Simulation summary

Formula; Symmetry; Theory; Mean free-carrier plasma frequency ω_pl [eV]
SnCuLa; P63/mmc, No. 194; r²SCAN, from the Fermi surface; 2.02
GaRh6LaGe3; P-6m2, No. 187; r²SCAN, from the Fermi surface; 2.96
ErV2Al20; Fd-3m; r²SCAN, from the Fermi surface; 2.70
CuSb; P63/mmc, No. 194; r²SCAN, from the Fermi surface; 7.66
Ni6Pr3Si2; Im-3m, No. 229; r²SCAN, from the Fermi surface; 1.34
Ni2CaSi2; I4/mmm, No. 139; r²SCAN, from the Fermi surface; 5.46
AlNi9La2; Cmmm, No. 65; r²SCAN, from the Fermi surface; 2.95
Al3Sc; R-3m, No. 166; r²SCAN, from the Fermi surface; 4.14
MnCo5Ga4; R-3m; r²SCAN, from the Fermi surface; 3.45
D011 Al3Ni; -; r²SCAN, from the Fermi surface; 4.85
Al3TaZr4; I4/mcm, No. 140; r²SCAN, from the Fermi surface; 1.65
GaNi3Mn; C2/c, No. 15; r²SCAN, from the Fermi surface; 3.62
Mn3Ge5; P-4n2, No. 118; r²SCAN, from the Fermi surface; 2.05
Ru3Zr3Ge2B; P-62m, No. 189; r²SCAN, from the Fermi surface; 3.53
Rh5Ti4Ca; P4/mmm, No. 123; r²SCAN, from the Fermi surface; 3.01
AlYEr; Pnma, No. 62; r²SCAN, from the Fermi surface; 2.51